a-In-Zn-O (cation ratio In:Zn = 1:2), H atom (of a hydroxyl; nearest O at 1.003 and 1.62 Å; its O has Zn at 1.98 Å (which has 4 O), Zn at 2.07 Å (4 O), Zn at 2.08 Å (4 O)) at interstitial H (charge -1; as a hydroxyl; nearest metals Zn at 2.2 Å, Zn at 2.4 Å, Zn at 2.5 Å, Zn at 2.5 Å and Zn at 2.6 Å) by HSE06 on r2SCAN geometries (remark: such values missed their lab check, which had only other elements; a learned potential made the glass; it may ionize in a larger cell; metals trap two of the electrons, and in HSE06 such forms are almost never as stable as charge +1; includes a lasting rearrangement of the glass) -> ²H NMR quadrupolar coupling parameter C_Q 0.178 MHz, EFG asymmetry parameter η 0.08
a-Ga-Zn-O (cation ratio Ga:Zn = 1:2), H atom (neighbours Zn at 1.66 Å (which has 3 O), Ga at 1.72 Å (5 O); nearest O at 2.53 and 2.60 Å) at interstitial H (charge -1; as H on metal; nearest metals Zn at 1.7 Å, Ga at 1.7 Å, Zn at 2.7 Å, Zn at 3.0 Å and Zn at 3.1 Å) by LAK on r2SCAN geometries (remark: such values missed their lab check, which had only other elements; a learned potential made the glass; usually not the lowest form at this charge) -> ²H NMR quadrupolar coupling parameter C_Q 0.076 MHz, EFG asymmetry parameter η 0.22
amorphous In-Zn oxide (In:Zn = 1:5), H atom (of a hydroxyl; nearest O at 0.997 and 1.73 Å; its O has Zn at 1.99 Å (which has 4 O), Zn at 2.15 Å (4 O), Zn at 2.18 Å (5 O)) at interstitial H (charge +1; as a hydroxyl; nearest metals Zn at 2.2 Å, Zn at 2.4 Å, Zn at 2.6 Å, Zn at 2.7 Å and In at 2.8 Å) by LAK on r2SCAN geometries (remark: such values missed their lab check, which had only other elements; a learned potential made the glass) -> ²H NMR quadrupolar coupling parameter C_Q 0.202 MHz, EFG asymmetry parameter η 0.04
amorphous Ga-Zn oxide (Ga:Zn = 1:1), H atom (of a hydroxyl; nearest O at 1.046 and 1.48 Å; its O has Ga at 1.86 Å (which has 4 O), Zn at 2.16 Å (4 O), Zn at 2.20 Å (4 O)) at interstitial H (charge -1; as a hydroxyl; nearest metals Ga at 2.3 Å, Zn at 2.4 Å, Zn at 2.6 Å, Zn at 2.7 Å and Zn at 2.9 Å) by r2SCAN (remark: such values missed their lab check, which had only other elements; a learned potential made the glass; metals trap two of the electrons) -> ²H NMR quadrupolar coupling parameter C_Q 0.109 MHz, EFG asymmetry parameter η 0.13
amorphous 1:1:2 indium-gallium-zinc oxide, H atom (of a hydroxyl; nearest O at 0.967 and 2.50 Å; its O has Zn at 1.99 Å (which has 4 O), In at 2.27 Å (6 O), In at 2.36 Å (6 O)) at interstitial H (charge +1; as a hydroxyl; nearest metals Zn at 2.4 Å, In at 2.6 Å, In at 2.7 Å, Zn at 2.9 Å and Zn at 3.0 Å) by LAK on r2SCAN geometries (remark: such values missed their lab check, which had only other elements; a learned potential made the glass) -> ²H NMR quadrupolar coupling parameter C_Q 0.301 MHz, EFG asymmetry parameter η 0.01
a-Ga-Zn-O (cation ratio Ga:Zn = 2:1), H atom (neighbours Ga at 1.63 Å (which has 3 O), Zn at 1.76 Å (4 O); nearest O at 2.52 and 2.69 Å) at interstitial H (charge -1; as H on metal; nearest metals Ga at 1.6 Å, Zn at 1.8 Å, Ga at 3.0 Å, Ga at 3.1 Å and Ga at 3.2 Å) by HSE06 on r2SCAN geometries (remark: such values missed their lab check, which had only other elements; a learned potential made the glass; usually not the lowest form at this charge; includes a lasting rearrangement of the glass) -> ²H NMR quadrupolar coupling parameter C_Q 0.091 MHz, EFG asymmetry parameter η 0.06
amorphous 3:1:1 indium-gallium-zinc oxide, H atom (neighbours Ga at 1.58 Å (which has 4 O); nearest O at 2.53 and 2.60 Å; H at 1.77 Å) at an O vacancy holding two H (charge +2; as one H on metal and a hydroxyl; the missing O was bonded to 1 In and 2 Ga; nearest metals Ga at 1.9 Å, Ga at 2.2 Å, In at 2.8 Å, In at 3.4 Å and In at 3.5 Å) by r2SCAN (remark: such values missed their lab check, which had only other elements; a learned potential made the glass) -> ²H NMR quadrupolar coupling parameter C_Q 0.072 MHz, EFG asymmetry parameter η 0.04
a-In-Ga-O (cation ratio In:Ga = 3:1), H atom (of a hydroxyl; nearest O at 0.973 and 2.40 Å; its O has In at 2.16 Å (which has 6 O), In at 2.24 Å (4 O)) at interstitial H (charge -1; as a hydroxyl; nearest metals In at 2.5 Å, Ga at 2.7 Å, In at 2.8 Å, In at 2.8 Å and In at 3.1 Å) by LAK on r2SCAN geometries (remark: such values missed their lab check, which had only other elements; a learned potential made the glass; metals trap two of the electrons, and in HSE06 such forms are almost never as stable as charge +1) -> ²H NMR quadrupolar coupling parameter C_Q 0.277 MHz, EFG asymmetry parameter η 0.03